First-principles data

* Cr2BrCl5, sheet: SevenNet-l3i5 (machine-learned potential) (remark: doubtful: the cell and its end members may not have kept one structure) energy of mixing from CrCl3 and CrBr3 as such sheets 5.889 meV/atom